one adsorbed zinc atom at a step with a triangular microfacet (B type) on the (0001) surface of ruthenium | transition-state theory on PBEsol (remark: the same calculation in r2SCAN+rVV10 missed its lab check on barriers) | ledge-diffusion hop rate per path along the step bottom at 25 °C 540000 s⁻¹ | ledge-diffusion hop rate per path along the step bottom at 100 °C 1.1e+07 s⁻¹ | ledge-diffusion hop rate per path along the step bottom at 250 °C 3.7e+08 s⁻¹ | ledge-diffusion hop rate per path along the step bottom at 400 °C 2.5e+09 s⁻¹
single Ti adatom at a close-packed step on vicinal V(110) | transition-state theory on r2SCAN+rVV10 with PBEsol's prefactor (remark: this method missed its lab check on barriers; the program warned about an electronic state) | ledge-diffusion hop rate per path along the step bottom at 25 °C 3.9e+07 s⁻¹ | ledge-diffusion hop rate per path along the step bottom at 100 °C 3.6e+08 s⁻¹ | ledge-diffusion hop rate per path along the step bottom at 250 °C 4.6e+09 s⁻¹ | ledge-diffusion hop rate per path along the step bottom at 400 °C 1.9e+10 s⁻¹
a single Sn adatom at a close-packed step of Rh(100) | transition-state theory on PBEsol (remark: the same calculation in r2SCAN+rVV10 missed its lab check on barriers) | ledge-diffusion hop rate per path along the step bottom at 25 °C 6400 s⁻¹ | ledge-diffusion hop rate per path along the step bottom at 100 °C 350000 s⁻¹ | ledge-diffusion hop rate per path along the step bottom at 250 °C 3.4e+07 s⁻¹ | ledge-diffusion hop rate per path along the step bottom at 400 °C 4.2e+08 s⁻¹
one adsorbed bismuth atom at a step with a triangular microfacet (B type) on the (111) surface of copper | transition-state theory on r2SCAN+rVV10 (remark: this method missed its lab check on barriers) | ledge-diffusion hop rate per path along the step bottom at 25 °C 4.9e+06 s⁻¹ | ledge-diffusion hop rate per path along the step bottom at 100 °C 5.9e+07 s⁻¹ | ledge-diffusion hop rate per path along the step bottom at 250 °C 1e+09 s⁻¹ | ledge-diffusion hop rate per path along the step bottom at 400 °C 4.8e+09 s⁻¹